Simulation summary

formula	space group	system	theory	remark	result
product complex (PC) for the abstraction TiF4(g) + H(g) → TiF3(g) + HF(g)	-	spin doublet	PW6B95-D3(BJ)//ωB97X-D3(BJ)	not checked against measurements	H_rel (298 K, separated reactants as zero) -67.3 kJ/mol
magnesium oxide	-	substitutional P on the O site (PO), net magnetization 1 μB (q = 0), 0 μB (q = -1)	DD-r2SCAN	the carrier changes its orbital on the way; from an extrapolated curve; such barriers missed their lab check, and real ones can be far lower	classical hole capture barrier at charge -1 from the configuration coordinate diagram 2.22 eV
Al3Nb	I4/mmm	Ru on Nb's site, D022 structure	RPBE	not checked against measurements	defect formation energy relative to the lowest-energy Ru site at the Al-rich limit where a native defect becomes spontaneous 0.00 eV; defect formation energy relative to the lowest-energy Ru site at the Nb-rich limit where a native defect becomes spontaneous 0.77 eV; E_f − E_f,min for Ru sites at mid-range chemical potentials 0.00 eV
SiO2 on Si(110)	-	O atom (bonded to 2 Si at 1.63 to 1.64 Å with an angle of 121°; 2.8 Å from the defect's centre; 2.1 Å into the amorphous SiO2 from the interface) at an O vacancy (charge 0; 2.5 Å into the amorphous SiO2 from the interface) in a stack	HSE06 ΔSCF	atoms' shifts narrowly missed their lab check; one small model of the interface	O 1s BE shift vs. the same atom without the defect -0.38 eV
the reaction CH3C(CH)NC(CH3)(O)NC(CH2)CH2* → CH3C(CH)NC(CH3)O* + CH2C(CH2)N* on Cu(111)	-	-	optB88-vdW//rev-vdW-DF2	not checked against measurements	ΔEr (each adsorbed species calculated separately) -0.37 eV
Mg-substituted ZnO in the layered hexagonal phase, kept flat, with Mg at 16.7% cation-site occupancy	-	lattice-matched in plane to wurtzite (0001), biaxially strained by -2%, one SQS supercell (Zn40Mg8O48)	r2SCAN+rVV10	not checked against measurements	a-axis lattice constant 3.167 Å; lattice parameter c 5.126 Å
surface obtained from clean α-Al2O3(0001) by exchanging 5.1 O/nm² for 2 Cl apiece	-	reaction O(surface) + Cl2(g) → 2 Cl(surface) + 1/2 O2(g), 1.37 nm² surface cell	RPBE//r2SCAN+rVV10	not checked against measurements; a rebuilt layer, which a real surface needn't reach	cumulative average reaction energy up to this coverage, starting from zero -0.15 eV
zinc-blende silicon carbide	-	substitutional Er on the Si site (ErSi), charge state -1, free-carrier scattering neglected, defect concentration 1 × 10²⁰ cm⁻³, T = 300 K, RTA	PBEsol (partly with r2SCAN force constants) + T-matrix and Boltzmann transport	the same calculation in r2SCAN missed its lab check on dopants that give free carriers; the defect's scattering is probably a little low; from a small supercell, whose images affect the defect strongly	cut-off frequency below which phonon modes account for 50% of the lattice heat conduction 6.2 THz; phonon mean-free-path threshold below which 50% of heat conduction occurs 78 nm